Simulation summary

We ran r2SCAN on Ti4ZnBi (Cmmm) and found that its nearest neighbours (Ti–Ti) is 2.77 Å, its nearest neighbours (Ti–Zn) is 2.84 Å and its nearest neighbours (Ti–Bi) is 2.88 Å.
We ran r2SCAN on YHfZn17 (R3m, No. 160) and found that its unscreened plasma energy of free electrons is 4.09 eV, its least unscreened plasma energy over polarisations is 4.02 eV, its lowest plasmon is 12.88 eV, its sunlight absorbed by an opaque piece is 37 %, its daylight through a 10 nm film is 14 % and its width of hyperbolic range is 0.00 eV.
We ran r2SCAN on HfAuIn (I4/mmm) and found that its mean interband ε2 from 800 to 2500 nm is 15.
When ZrNbRu2 (P4/mmm) is calculated with r2SCAN, the resistivity times mean free path along worst axis is 11.0 ×10⁻¹⁶ Ω m² and the spin polarisation of current is 6 %.
We ran r2SCAN on Sc2Ir5SiB2 (P4/mbm, No. 127) and found that its colour CIELAB (L*) is 75, its colour CIELAB (a*) is -3, its colour CIELAB (b*) is 0.00 and its colour CIELAB (C*) is 3.
When Yb2Fe2O7 (Fd-3m, No. 227) is calculated with r2SCAN+U, the sizes of spin moments (with spin-orbit coupling, Yb) is 0.82 μB, the sizes of spin moments (with spin-orbit coupling, Fe) is 3.59 μB and the net spin moment (with spin-orbit coupling) is 6.15 μB per formula unit.
We ran r2SCAN+rVV10 on CaN2Cl2 (C2/m, No. 12) and found that its electrons per atom (filled shells, N 2p) is 3.0, its band centre from the valence band top (filled shells, N 2p) is -3.55 eV, its electrons per atom (filled shells, Cl 3p) is 5.7 and its band centre from the valence band top (filled shells, Cl 3p) is -0.86 eV.
We ran HSE06 on KIn(SeO4)2 (R-3) and found that its calculated band gap is 4.92 eV.
We ran r2SCAN on Pb2UO2(PO4)2 (P-1, No. 2) and found that its field gradient Vzz (U) is 91.6 ×10²¹ V/m² and its field gradient's asymmetry (U) is 0.23.
We ran HSE06 on YAgSn2S4 (P2/m, No. 10) and found that its calculated band gap is 1.13 eV.
When Sb2Se3 (C2/m, No. 12) is calculated with r2SCAN+rVV10, the mean Bader basin volume (Sb) is 23.0 Å³ and the mean Bader basin volume (Se) is 30.9 Å³.
We ran r2SCAN on Pd3Cd (I4/mmm) and found that its colour CIELAB (L*) is 82, its colour CIELAB (a*) is 0.00, its colour CIELAB (b*) is 5 and its colour CIELAB (C*) is 5.
We ran r2SCAN+rVV10 shifted to the HSE06 gap on GdAlCl6 (C2, No. 5) and found that its onset of direct absorption at 1 per μm is 5.74 eV, its calculated onset above band gap is 0.16 eV, its onset of direct absorption at 10 per μm is 6.66 eV, its direct absorption at 589 nm is 0.00 per μm and its efficiency of an ideal solar cell 0.5 μm thick by direct absorption is 0.0 %.
We ran r2SCAN on ZrTi2Ni6 (P-1, No. 2) and found that its interband ε2 (3 eV) is 25 and its interband ε2 (5 eV) is 10.
We ran r2SCAN on VFeNiRu (Pmmm, No. 47) and found that its field gradient Vzz (Ni) is 2.38 ×10²¹ V/m², its field gradient's asymmetry (Ni) is 0.05, its quadrupole coupling size (Ni) is 9.34 MHz, its highest NQR line (Ni) is 4.67 MHz, its field gradient Vzz (Ru) is -6.47 ×10²¹ V/m² and its field gradient's asymmetry (Ru) is 0.04.
When Fr2SiTe3 (C2/m) is calculated with r2SCAN+rVV10, the energy of formation is -0.80 eV per atom.